At the r2SCAN+rVV10 level, Sr$_{6}$N$_{3}$I$_{2}$Cl in P-3m1, #164 shows an effective mass of conduction electrons within the a–b plane of 0.51 m_0 and an effective electron mass in the c direction of 0.66 m_0.
According to r2SCAN+rVV10, C7H20Cl3CoN4O5 in Pc has an effective electron mass at 5° to the a direction of 4.4 m_0, an electron effective mass along b of 30 m_0 and a m$_{e}$* at 5° from the ab-plane normal of 39 m_0.